Computed values

compound & space group & system & functional & median free path (heat carriers) [nm] & median speed (heat carriers) [km/s] & median lifetime (heat carriers) [ps] \\
\hline
monoclinic CrCl3 & - & at 300 K & r²SCAN+U+rVV10 & 32 & 2.7 & 10 \\
Ag2SnTe3 & Cmc21 & at 300 K & r²SCAN+rVV10 & 18 & 1.3 & 11 \\
CuAlSnS4 & Imma & at 300 K & r²SCAN & 120 & 3.2 & 32 \\
La5Mo2O12 & P1, triclinic & at 600 K & r²SCAN+U & 20 & 2.8 & 5.9 \\